| crystal | case | functional | remark | result |
|---|---|---|---|---|
| WO₃(a) → WO₂(a) + O(a) on the W(110) facet | - | harmonic transition-state theory on optB88-vdW//rev-vdW-DF2 | the same calculation in rev-vdW-DF2 missed its lab check on barriers | log₁₀ of the forward rate constant kf (s⁻¹) at 200 °C 6.6; log₁₀ of the forward rate constant kf (s⁻¹) at 300 °C 7.6; log₁₀ of the forward rate constant kf (s⁻¹) at 400 °C 8.3; common logarithm of the rate constant of the back reaction in s⁻¹ per site, at 300 °C and unit coverages -0.8; base-10 logarithm of the reactive sticking coefficient at 300 °C 0.0 |
| the reaction SiH2I* → SiHI* + H* on Mo/Si-terminated tetragonal MoSi2(110) | - | harmonic transition-state theory on rev-vdW-DF2 | this method missed its lab check on barriers | log₁₀ of the forward rate constant kf (s⁻¹) at 200 °C 11.0; log₁₀ of the forward rate constant kf (s⁻¹) at 300 °C 11.4; log₁₀ of the forward rate constant kf (s⁻¹) at 400 °C 11.6; common logarithm of the rate constant of the back reaction in s⁻¹ per site, at 300 °C and unit coverages 11.9 |
| decomposition of adsorbed acetylacetonate to CH₃C(O)CHC(CH₂)O* and H* over Ru(101̄1) | acac: acetylacetonate | harmonic transition-state theory on rev-vdW-DF2 | this method missed its lab check on barriers | log₁₀ of the forward rate constant kf (s⁻¹) at 200 °C 12.3; log₁₀ of the forward rate constant kf (s⁻¹) at 300 °C 12.4; log₁₀ of the forward rate constant kf (s⁻¹) at 400 °C 12.5; common logarithm of the rate constant of the back reaction in s⁻¹ per site, at 300 °C and unit coverages 6.8 |
| splitting of adsorbed CH₂NH₂ into adsorbed CHNH₂ and one hydrogen adatom on the silicon-terminated (210) face of TiSi (axis lengths b < c < a) | - | harmonic transition-state theory on optB88-vdW//rev-vdW-DF2 | the same calculation in rev-vdW-DF2 missed its lab check on barriers | log₁₀ of the forward rate constant kf (s⁻¹) at 200 °C 5.6; log₁₀ of the forward rate constant kf (s⁻¹) at 300 °C 6.9; log₁₀ of the forward rate constant kf (s⁻¹) at 400 °C 7.9; common logarithm of the rate constant of the back reaction in s⁻¹ per site, at 300 °C and unit coverages 5.0 |